Simulation summary

Formula, Symmetry, Theory, Remark, Formation energy per atom [eV per atom]
InAlP2, Cm, PBEsol, -, -0.4
Zr₄Ni₄LiAg, No. 83, LDA, doubtful: it includes the strain energy of another functional's geometry, -0.3
InTeS, Cmcm, HSE06, doubtful: it includes the strain energy of another functional's geometry, -0.4
LaAu₂Ag₂, No. 139, LDA, doubtful: it includes the strain energy of another functional's geometry, -0.4
Sb₄TeSe₅, No. 8, BEEF-vdW, -, -0.2
MgTi₃O₆, No. 148, r2SCAN, -, -3.1
Ge₅S₂Se₂Te, No. 160, HSE06, -, -0.1
V₄GaC₃, No. 194, r2SCAN+D3(BJ), -, -0.7
Ag₂InGaSeTe₃, No. 1, PBEsol, -, -0.3
Ba₂SrIn₂As₄, No. 12, HSE06, -, -1.0
In₇N₃P₃As, No. 8, HSE06, -, 0.0
Mn₂FePdNi₂, No. 99, BEEF-vdW, doubtful: it includes the strain energy of another functional's geometry, -0.1
Ca₂Ni₂Ge, No. 15, r2SCAN+rVV10, doubtful: it includes the strain energy of another functional's geometry, -0.4
Zr₂PtGeSi, No. 12, PBEsol, -, -1.1
Rb₆Tl₃AsP₂, No. 5, PBEsol, -, -0.2
Hf₃TaSiC, No. 39, MS2, doubtful: it includes the strain energy of another functional's geometry, -0.4